{"formula": "wurtzite Al0.75Sc0.25N containing 8.33 at.% boron relative to total cations", "case": "(0001) film, +2% epitaxial strain, one Al32Sc12B4N48 SQS supercell", "xc": "LDA", "remark": "not checked against measurements", "longitudinal wave velocity along the c axis at constant electric displacement [km/s]": 8.75}
{"formula": "wurtzite Zn0.67Mg0.33O with Sr on 4.17% of the cation sites", "case": "stress-free, one quasi-random Zn30Mg16Sr2O48 cell", "xc": "HSE06", "remark": "not checked against measurements", "longitudinal wave velocity along the c axis at constant electric displacement [km/s]": 6.65}
{"formula": "wurtzite GaN with Sc on 41.7% of the cation sites", "case": "(0001) film at +3% biaxial strain, one quasi-random Ga28Sc20N48 cell", "xc": "PBEsol", "remark": "not checked against measurements", "longitudinal wave velocity along the c axis at constant electric displacement [km/s]": 6.39}
{"formula": "oxygen-deficient wurtzite Zn0.67Mg0.33O (6.25% of O sites vacant, no charge compensation)", "case": "fully relaxed, single Zn32Mg16O45 SQS", "xc": "r2SCAN+rVV10", "remark": "not checked against measurements", "longitudinal wave velocity along the c axis at constant electric displacement [km/s]": 6.42}
{"formula": "(Mg, Si)-codoped w-AlN with Mg on 16.7% and Si on 16.7% of cation sites", "case": "(0001) film, +3% epitaxial strain, one Al32Mg8Si8N48 SQS supercell", "xc": "LDA", "remark": "not checked against measurements", "longitudinal wave velocity along the c axis at constant electric displacement [km/s]": 9.81}
{"formula": "(Zn, Zr)-codoped w-GaN with Zn on 8.33% and Zr on 8.33% of cation sites", "case": "(0001) film, -2% epitaxial strain, one Ga40Zn4Zr4N48 SQS supercell", "xc": "LDA", "remark": "not checked against measurements", "longitudinal wave velocity along the c axis at constant electric displacement [km/s]": 7.80}
{"formula": "wurtzite AlN containing 83.3 at.% gallium relative to total cations", "case": "fully relaxed, single Ga40Al8N48 SQS", "xc": "r2SCAN+rVV10", "longitudinal wave velocity along the c axis at constant electric displacement [km/s]": 8.52}
{"formula": "(Zn, Si)-codoped w-AlN with Zn on 8.33% and Si on 8.33% of cation sites", "case": "(0001) film, 0% epitaxial strain, one Al40Zn4Si4N48 SQS supercell", "xc": "PBEsol", "remark": "not checked against measurements", "longitudinal wave velocity along the c axis at constant electric displacement [km/s]": 10.34}
{"formula": "wurtzite ZnO containing 66.7 at.% magnesium relative to total cations", "case": "(0001) film, -2% epitaxial strain, one Mg32Zn16O48 SQS supercell", "xc": "LDA", "remark": "not checked against measurements", "longitudinal wave velocity along the c axis at constant electric displacement [km/s]": 7.87}
{"formula": "(Mg, Si)-codoped w-AlN with Mg on 8.33% and Si on 8.33% of cation sites", "case": "fully relaxed, single Al40Mg4Si4N48 SQS", "xc": "HSE06", "longitudinal wave velocity along the c axis at constant electric displacement [km/s]": 10.90}
{"formula": "wurtzite GaN containing 8.33 at.% boron relative to total cations", "case": "(0001) film, -1% epitaxial strain, one Ga44B4N48 SQS supercell", "xc": "r2SCAN", "remark": "not checked against measurements", "longitudinal wave velocity along the c axis at constant electric displacement [km/s]": 8.35}
{"formula": "wurtzite AlN containing 29.2 at.% scandium relative to total cations", "case": "fully relaxed, single Al34Sc14N48 SQS", "xc": "HSE06", "longitudinal wave velocity along the c axis at constant electric displacement [km/s]": 9.16}
{"formula": "wurtzite AlN with compensating vacancies on 4.17% of the cation sites and compensating vacancies on 4.17% of the N sites", "case": "stress-free, Al46N46 cell", "xc": "r2SCAN", "longitudinal wave velocity along the c axis at constant electric displacement [km/s]": 10.36}
{"formula": "wurtzite GaN with Li on 4.17% of the cation sites and Ti on 8.33% of the cation sites", "case": "stress-free, one quasi-random Ga42Ti4Li2N48 cell", "xc": "PBEsol", "remark": "not checked against measurements", "longitudinal wave velocity along the c axis at constant electric displacement [km/s]": 7.69}
{"formula": "(Mg, Mo)-codoped w-GaN with Mg on 6.25% and Mo on 2.08% of cation sites", "case": "fully relaxed, single Ga44Mg3MoN48 SQS", "xc": "r2SCAN+rVV10", "remark": "not checked against measurements", "longitudinal wave velocity along the c axis at constant electric displacement [km/s]": 7.92}
{"formula": "wz-Al0.75Sc0.25N with Si and compensating vacancies on 6.25% and 2.08% of the cation lattice sites, respectively", "case": "(0001) film, +1% epitaxial strain, one Al32Sc12Si3N48 SQS supercell", "xc": "r2SCAN", "remark": "not checked against measurements", "longitudinal wave velocity along the c axis at constant electric displacement [km/s]": 9.09}